First-principles data

With r2SCAN meta-GGA, we obtain for CaPd₃Al₂ in Imma, #74 (treated as non-magnetic) a density of 6.47 g/cm³, a cohesive energy of 4.48 eV/atom and a states at Fermi level of 0.246 per eV per atom.

Calculations on Sr2FeSb4 in C2 with r2SCAN meta-GGA yield a density of 5.58 g/cm³, an energy above competing phases of 110 meV/atom, a cohesive energy of 3.22 eV/atom and a states at Fermi level of 0.46 per eV per atom.

Calculations on LiCrVO₄ in P2/m, #10 with r2SCAN+U yield a density of 4.58 g/cm³.

Calculations on B₄CN₄ in Cm, #8 with DFT (PBE) yield a density of 1.74 g/cm³, an energy above competing phases of 109 meV/atom and a cohesive energy of 7.00 eV/atom.

In experiments on MoO3 (molybdite, orthorhombic, Pnma), the density is 4.692 g/cm³ (294 K). In experiments on MoO3 (rhombic, Pnma), the cohesive energy is 5.5367 eV per atom (0 K). Calculations on MoO3 in Cmcm with r2SCAN meta-GGA yield a density of 4.58 g/cm³, an energy above competing phases of 52 meV/atom and a cohesive energy of 5.56 eV/atom.

Calculations on SrYbGa₄H₄ in P3̄m1, #164 with r2SCAN meta-GGA yield a density of 6.18 g/cm³, an energy above competing phases of 13 meV/atom, a cohesive energy of 2.93 eV/atom and a states at Fermi level of 0.09 per eV per atom.

With r2SCAN meta-GGA, we obtain for Cs2ZnS2 in Ibam a density of 4.06 g/cm³, an energy above competing phases of -55 meV/atom and a cohesive energy of 3.01 eV/atom.

With rev-vdW-DF2, we obtain for CsScI₃ in P6₃/mmc, #194 a density of 4.74 g/cm³, an energy above competing phases of -11 meV/atom and a states at Fermi level of 0.54 per eV per atom.